Simulation summary

crystal & symmetry & case & method & calculated electronic band gap [eV] \\
\hline
Sr2ZnPAs & P2_1/m, no. 11 & (100) facet, 7.0 Å film & HSE06 & 1.07 \\